DFT results

Q: What does RPA@r2SCAN give for TaNbRu2 [Imma]?
A: The mixing enthalpy with respect to Cmmm TaRu and Cmmm NbRu is -7.160 meV/atom.